Au (Fm-3m), (V_Au + H_i) complex / PBEsol (remark: not checked against measurements) / formation energy relative to that of H's most stable site 0.28 eV